Computed values

r2SCAN run on tetragonal ZnAlSn [#129] finished: ε_2 at 0.5 eV excluding the intraband (Drude) term = 89, ε_2 at 0.75 eV excluding the intraband (Drude) term = 58, ε_2 at 1 eV excluding the intraband (Drude) term = 73, ε_2 at 1.25 eV excluding the intraband (Drude) term = 80, ε_2 at 1.5 eV excluding the intraband (Drude) term = 54, ε_2 at 2 eV excluding the intraband (Drude) term = 29
r2SCAN run on tetragonal SrYGa4 [#119] finished: ε_2 at 0.5 eV excluding the intraband (Drude) term = 23, ε_2 at 0.75 eV excluding the intraband (Drude) term = 16, ε_2 at 1 eV excluding the intraband (Drude) term = 14, ε_2 at 1.25 eV excluding the intraband (Drude) term = 15, ε_2 at 1.5 eV excluding the intraband (Drude) term = 15, ε_2 at 2 eV excluding the intraband (Drude) term = 14
r2SCAN run on Nb15Ru [Pm-3m] finished: ε_2 at 3 eV excluding the intraband (Drude) term = 18, ε_2 at 5 eV excluding the intraband (Drude) term = 18
r2SCAN run on tetragonal CaSc4Zn5 [#123] finished: ε_2 at 0.5 eV excluding the intraband (Drude) term = 37, ε_2 at 0.75 eV excluding the intraband (Drude) term = 19, ε_2 at 1 eV excluding the intraband (Drude) term = 14, ε_2 at 1.25 eV excluding the intraband (Drude) term = 15, ε_2 at 1.5 eV excluding the intraband (Drude) term = 19, ε_2 at 2 eV excluding the intraband (Drude) term = 15